Calculated properties

r²SCAN run on Co3Pt (space group Cmmm) finished: DOS at EF = 0.72 per eV per atom
r²SCAN run on YNi5Al7 (space group Imm2) finished: DOS at EF = 0.32 per eV per atom
r²SCAN+U run on MnPtCr2O8 (space group Cmmm) finished: DOS at EF = 0.25 per eV per atom
r²SCAN+rVV10 run on HfVSe4 (space group C2/m) finished: DOS at EF = 0.25 per eV per atom
r²SCAN run on HfTa3C2 (space group P-3m1) finished: DOS at EF = 0.38 per eV per atom
r²SCAN run on TiVCo2 (space group P4/mmm) finished: DOS at EF = 0.54 per eV per atom
r²SCAN run on HoGa2 (space group P6/mmm) finished: DOS at EF = 0.35 per eV per atom
r²SCAN run on MnNiRh3 (space group Pnma) finished: DOS at EF = 1.07 per eV per atom
r²SCAN run on Sr3AuSi2 (space group Pnma) finished: DOS at EF = 0.51 per eV per atom
r²SCAN run on La3RhAu2 (space group C2/m) finished: DOS at EF = 0.54 per eV per atom
r²SCAN run on Ca2ZnGa (space group Fm-3m) finished: DOS at EF = 0.48 per eV per atom
r²SCAN run on TiPtZn (space group P-62m) finished: DOS at EF = 0.53 per eV per atom
r²SCAN run on V3IrPt2 (space group P4/mmm) finished: DOS at EF = 0.67 per eV per atom
r²SCAN run on Sc7GeS5 (space group Cmcm) finished: DOS at EF = 0.60 per eV per atom
r²SCAN run on Sc5MgAg4 (space group P4/mmm) finished: DOS at EF = 0.80 per eV per atom
r²SCAN run on Ca4SiAs (space group P4/mmm) finished: DOS at EF = 0.42 per eV per atom